Formula, Symmetry, Method, Mixing energy relative to Ga2VPO8 and Ga2NbPO8 in the P-4 structure [meV/atom]
Ga4NbO16P2V, I-4, SG4, -0.129